DFT results

formula & case & functional & remark & isotropic ¹⁷⁷Hf hyperfine coupling a [MHz] & axial ¹⁷⁷Hf hyperfine coupling b (A∥ = a + 2b) [MHz] \\
\hline
monoclinic hafnium(IV) oxide & complex of H in an interstitial position and W replacing Hf, charge 0, spin 1/2, about C1 symmetry, nucleus: Hf with 7 O at 2.06 to 2.25 Å, 3.5 Å from the atom with the most spin & DD-PBE0 on HSE06 geometries & hardly checked against measurements for such a metal; the isotropic part lacks core polarization & 8.86 & -0.25 \\